Simulation summary

the reaction CH3C(CH)CH2* → CH3C(CH)CH* + H* on Al/Cu-terminated θ-CuAl2(101) by harmonic transition-state theory on r²SCAN+rVV10//rev-vdW-DF2 (remark: the same calculation in rev-vdW-DF2 missed its lab check on barriers; the surface itself rearranges) => decadic logarithm of the forward rate coefficient in s⁻¹ at 200 °C 1.0, decadic logarithm of the forward rate coefficient in s⁻¹ at 300 °C 3.2, decadic logarithm of the forward rate coefficient in s⁻¹ at 400 °C 4.7, base-10 logarithm of the per-site reverse rate constant in s⁻¹ at 300 °C and unit coverages 3.9
the reaction C2H6* → C2H5* + H* on Si-terminated Mo5Si3(110) by RPBE//rev-vdW-DF2 (remark: the barrier may be too low, as DFT didn't follow the whole path; the reactant is unbound in this method, so this means little) => energy barrier for the surface reaction from the adsorbed initial state 1.36 eV
molybdenum (211) surface, bare before adsorption, with 1.0 × 10¹⁴ Br atoms/cm² adsorbed, reaction HBr(g) → Br(surface) + 1/2 H2(g), 0.97 nm² slab cell by rev-vdW-DF2//r²SCAN+rVV10 (remark: r2SCAN+rVV10 missed its lab check; r2SCAN+rVV10's magnetism here may be an artefact) => cumulative average reaction energy up to this coverage, starting from zero -2.56 eV
surface reaction NH3* → NH2* + H* on the (111) face of rhodium at an initial methylcyclopentadienyl (MeCp) coverage of 1.9 nm⁻², slab cell with a surface area of 1.57 nm² by rev-vdW-DF2 (remark: not checked against measurements) => reaction energy with each species adsorbed separately 0.08 eV